{"formula": "amorphous SiO2", "case": "one HF molecule, at one cell's lowest site, centred 2.49 Å from the nearest atom of the undisturbed glass, closest contact H to O 1.60 Å, at rest", "xc": "r2SCAN+rVV10", "remark": "a learned potential made the glass", "ω_harm of the guest (highest mode, fixed host) [cm⁻¹]": 3420, "2nd highest guest harmonic frequency in the frozen-host approximation [cm⁻¹]": 820, "rigid-host harmonic frequency ω of guest mode 3 (in descending order of frequency) [cm⁻¹]": 680, "4th highest harmonic vibrational wavenumber of the guest in the rigid glass [cm⁻¹]": 240, "5th highest harmonic vibrational wavenumber of the guest in the rigid glass [cm⁻¹]": 160, "6th highest harmonic vibrational wavenumber of the guest in the rigid glass [cm⁻¹]": 80}